DFT results

According to transition-state theory on optB88-vdW//r2SCAN+rVV10, the reaction O-H* + SiHCl3 → O-SiHCl2* + HCl on OH-terminated amorphous SiO₂ (4.1 OH nm⁻²) (in-plane cell area 1.45 nm², pressure of the gas 10 Pa) (remark: r2SCAN+rVV10 missed its lab check on sticking probabilities; one patch of a glass that a learned potential made; the adsorbed and transition states count from slightly different forms of the surface; the reference surface relaxed to a lower form; the slab has a lower form) has a log10 of the net rate per site in s⁻¹, ignoring competing reactions (150 °C) of -3.0, a log10 of the net rate per site in s⁻¹, ignoring competing reactions (250 °C) of -2.8, a log10 of the net rate per site in s⁻¹, ignoring competing reactions (350 °C) of -2.6 and a log10 of the net rate per site in s⁻¹, ignoring competing reactions (450 °C) of -2.4. At the transition-state theory on r2SCAN+rVV10 level, the reaction SiH4(g) → SiH3* + H* (dissociative adsorption; SiH3 goes to the C atom and H to the Si atom) at an atom of a step's edge and a top atom bonded to it (bare Si and bare C) on otherwise H-covered 4H-SiC(000-1) with bilayer steps (2.62 nm² cell) (remark: this method missed its lab check on barriers) shows a log10 of the rate of crossing the barrier in s⁻¹ (from the gas at 1 Torr, per free site, 1100 °C) of 2.9, a log10 of the rate of crossing the barrier in s⁻¹ (from the gas at 1 Torr, per free site, 1350 °C) of 2.9 and a log10 of the rate of crossing the barrier in s⁻¹ (from the gas at 1 Torr, per free site, 1600 °C) of 3.0. According to PBEsol + Boltzmann transport with electron-phonon scattering, BaPd (Cmcm) (axes a < c < b) (remark: the same calculation in r2SCAN missed its lab check) has a phonon-limited resistivity at 295 K (along a) of 43.9 μΩ cm, a phonon-limited resistivity at 295 K (along b) of 39.2 μΩ cm, a phonon-limited resistivity at 295 K (along c) of 17.7 μΩ cm, a phonon-limited resistivity at 295 K (from the conductivity's mean over directions) of 28.7 μΩ cm and an electron mean free path at 295 K, as ρλ over the phonon-limited resistivity of 21.3 nm. According to RPBE on r2SCAN geometries, the point defect Co_N in WN (No. 221) (remark: not checked against measurements) has a solution energy (against bulk Co and N2) of 2.42 eV. At the r2SCAN level, the fcc Cu(111) junction with an O areal density of 45.2 × 10¹⁸ m⁻² between the two Cu leads (bottom-to-top order, close-packed directions parallel, both leads aligned) (remark: an idealized interface; a lower structure may exist) shows a net Bader charge per area of the O of -50.8 e/nm². At the PBEsol ΔSCF on HSE06 geometries level, an O atom (bonded to 3 Al at 1.78 to 1.79 Å; 2.5 Å from the defect's centre; 5.7 Å into the amorphous Al2O3 from the interface) at an O vacancy (charge +2; 4.5 Å into the amorphous Al2O3 from the interface) in a stack of Al₂O₃ on the cation-terminated (001) face of In₀.₅Ga₀.₅As (remark: atoms' shifts narrowly missed their lab check; one small model of the interface; the alloy is an ordered stand-in) shows a core-level O 1s binding-energy shift (relative to the same atom without the defect) of 1.60 eV, an initial-state part of the O 1s shift (relative to the same atom without the defect) of 1.47 eV and a final-state (screening) part of the O 1s shift (relative to the same atom without the defect) of 0.13 eV. At the LAK on r2SCAN geometries level, an In atom (bonded to 5 O; 3.11 Å from the defect) at interstitial H (charge -1; as H on metal; nearest metals Zn at 1.6 Å, Zn at 1.8 Å, Ga at 2.8 Å, Ga at 3.0 Å and In at 3.1 Å) in amorphous InGaZnO4 (cooled at 3 K/ps) (remark: such values missed their lab check, which had only other elements; a learned potential made the glass; usually not the lowest form at this charge; the sign means little, as η is near 1) shows a quadrupole coupling C_Q of ¹¹⁵In of -218 MHz. At the r2SCAN+rVV10 level, the reaction Hthd → thd* + H* (by O-H scission; Hthd = 2,2,6,6-tetramethyl-3,5-heptanedione (enol)) on OH-terminated amorphous Al₂O₃ (7.2 OH nm⁻²) (2.22 nm² supercell) (remark: one patch of a glass that a learned potential made; the slab has a lower form) shows a Bader charge of the reacting Al atom at the transition state of 2.60 e and a Bader charge of the reacting H atom at the transition state of 0.67 e. According to CCSD(T)//ωB97X-D3(BJ), the reaction TiHCl₃(g) → TiHCl₂(g) + Cl(g) (remark: not checked against measurements; some of this molecule's thresholds have a large triples correction) has a bond dissociation energy at 0 K of 4.31 eV. According to r2SCAN molecular dynamics, one impact of a neutral 15 eV Ar atom on bare Ru(0001) (incident along the normal, aimed at a point 0.1 Å from the highest Ru atom, on a line that passes 0.10 Å from Ru at the top and 1.48 Å from Ru 2.0 Å below the top, slab at 0 K) (remark: not checked against measurements; one trajectory, not a mean) has a number of the slab's bonds left broken of 0.00. According to ωB97M-V//ωB97X-D3(BJ), the FeBr⁺ + Br dissociation pathway of isolated FeBr₂⁺ (remark: not checked against measurements) has a dissociation energy at 0 K of 1.80 eV. According to B2GP-PLYP-D3(BJ)//ωB97X-D3(BJ), the gas-phase dissociative ionization e⁻ + AlH(OSiH3) → Al(OSiH3)⁺ + H + 2 e⁻ (remark: not checked against measurements) has a thermochemical threshold energy at 0 K of 10.19 eV. According to HSE06 on r2SCAN geometries, an O atom (bonded to 3 In and 1 Zn; 2.95 Å from the defect) at an O vacancy holding two H (charge +2; as one H on metal and a hydroxyl; the missing O was bonded to 3 In; nearest metals In at 2.1 Å, In at 2.1 Å, In at 2.3 Å, In at 3.4 Å and In at 3.6 Å) in amorphous InZnO_x (In/Zn = 5/1) (remark: such values missed their lab check; a learned potential made the glass; includes a lasting rearrangement of the glass) has a quadrupole coupling C_Q of ¹⁷O of -3.21 MHz. At the ωB97M-V//ωB97X-D3(BJ) level, NO⁻ loss from CF₃NO⁻ to form CF₃ in the gas phase (parent molecule: trifluoronitrosomethane) (remark: not checked against measurements) shows a dissociation energy at 0 K of 3.42 eV. At the r2SCAN+rVV10 on rescaled rev-vdW-DF2 geometries level, N out-diffusion at the Rh(111) surface (weakest-bound N_ads of 6 per cell (10.6 atoms nm⁻²), starting 2.15–4.3 Å below the surface and ending in the first 2.15 Å below it, both at minimum-energy sites, coadsorbates staying on the surface) (remark: not checked against measurements; the slab may have a lower magnetic state) shows an overall barrier (without zero-point energy) of 1.09 eV. At the ωB97M-V//ωB97X-D3(BJ) level, the gas-phase reaction Hf(MeCp)2(CH3)2 + Si(OH)(NH2)3 → Hf(OSi(NH2)3)(MeCp)(CH3)2 + MeCpH (second reactant: a molecular model of a silanol on nitride; surface modeled: silicon nitride; MeCpH: 1-methylcyclopentadiene) (remark: not checked against measurements; part of the path wasn't followed, so the barrier may be higher) shows an activation enthalpy at 298 K (from separated reactants, singlet path) of 58.7 kJ/mol. According to RPBE on rescaled r2SCAN geometries, a free-standing (100) nanofilm (thickness 1.29 nm) of NiAl (No. 221) (9-atomic-layer slab, Al termination on both surfaces, ordered F overlayer adsorbed on the upper one at a coverage of 6.1 atoms/nm²) has a density of states at the Fermi level (per atom of the conductor) of 0.549 states/(eV atom). According to LC-ωPBE-D3(BJ)/SMD//B3LYP-D4 with no outer waters and a literature proton hydration energy, [VO₂(C₃H₄O₄)(H₂O)₃]⁺ = [VO(C₃H₂O₄)(OH)(H₂O)₂] + H₂O + H⁺ (aqueous) (ligand, in any protonation state: malonate) (remark: the same calculation in ωB97M-V/SMD missed its lab check; the method's mean absolute error on like measurements is 4.1 log units) has a pKa at 25 °C of -4.6. At the LAK on r2SCAN geometries level, a Ga atom (bonded to 4 O at 1.83 to 1.92 Å) in a-In–Ga–Zn–O with cation ratio In:Ga:Zn = 2:1:1 (defect-free quenched configuration #7) (remark: such values missed their lab check; a learned potential made the glass) shows a quadrupole coupling C_Q of ⁷¹Ga of 23.8 MHz. According to HSE06 on r2SCAN geometries, cubic SiC (3C, F-43m) with 3.7% of the carbon atoms replaced by bismuth (1.8×10²¹ cm⁻³) (neutral dopants on a regular lattice, r2SCAN cell of the dopant-free crystal, SOC off) (remark: this method missed its lab check) has an optical effective mass of the electrons of 0.355 m_e and a unscreened plasma energy of 2.64 eV. At the PBE0-D3(BJ)/SMD//B3LYP-D4 level, the aqueous cleavage of the Si-O bond of SiF-O at a corner of the cage Si4O6, whose other corners bear H (a cluster model of SiO2) by HF2⁻ (3 further explicit waters, etchant at 1 mol/L, associative path) (remark: this method missed its lab check; the change with temperature is unreliable) shows a log10 of the Eyring rate per bond in s⁻¹ (80 °C, 1 mol/L of etchant) of 5.8. At the transition-state theory on optB88-vdW//r2SCAN+rVV10 level, MoCl5 adsorbed on a full inhibitor layer of pyridine (bound by pyridine → C5H4N* + ½ H2; 4.7 per nm²) on clean W(110) (in-plane cell area 1.48 nm², pressure of the gas 10 Pa) (remark: not checked against measurements; each molecule is taken to wait as the bound ion; the adsorbed precursor is ionized, so this holds only at about one per cell; with estimated vibrations) shows a log10 of the equilibrium fractional coverage by the intact molecule, ignoring reactions (400 °C) of 0.0. According to HISS, oxygen vacancy near the a-Hf₀.₅Zr₀.₅O₂/a-SiO₂ interface (z = 3.1 Å into a-SiO₂ (z = 0 at interface 1), bonding neighbors: 2 Si) (remark: one site in one model; a nearby site is lower; a lower state of another sort isn't counted; not converged with the cell's size; the same calculation in HSE06 missed its lab check) has an effective correlation energy U (charge +1) of -1.27 eV. According to scalar-relativistic Hartree-Fock, a free pair of neutral neon and bromine atoms (lowest-energy state found, zero impact parameter, as a function of c.m. collision energy) (remark: not checked against measurements) has a distance of closest approach (at 1000 eV) of 0.4459 Å and a distance of closest approach (at 3000 eV) of 0.2924 Å.